Computed values

Boltzmann equation in PET-OMat, on a structure that the potential relaxed and DFT didn't predicts that trigonal TmCuTe2 (space group P3m1) (temperature: 300, grain: 20) has a mean phonon thermal conductivity κph at 300 K and 20 nm grain size from the Boltzmann transport equation with a machine-learned interatomic potential of 0.86 W m-1 K-1. Boltzmann equation in PET-MAD, on a structure that the potential relaxed and DFT didn't predicts that AgGaSe2 (space group I-42d) (temperature: 300, grain: 20) has a mean phonon thermal conductivity κph at 300 K and 20 nm grain size from the Boltzmann transport equation with a machine-learned interatomic potential of 0.561 W m-1 K-1.